Simulation summary

ZrCl2Br2 (P2/c) / HSE06+D3 / calculated band gap: 4.2 eV
AsCs$_2$PZn$_2$ (P-3m1), (2,2) superlattice / r2SCANh / calculated band gap: 1.1 eV
Bi$_2$GeS$_2$Te$_2$ (Imm2) / PBEsol / calculated band gap: 0.0 eV
BaPt2CuAgAu (Cccm), 1 + 1 superlattice / HSE06 / calculated band gap: 0.0 eV